Crystal & Symmetry & Theory & Result \\
\hline
LuZrTi2P2 & I4mm & r2SCAN meta-GGA & average volume per atom 17 Å3/atom \\
Au-Zn compound AuZn₅ & P6̄2m & r²SCAN+rVV10 & theoretical band gap E_g 0.0 eV \\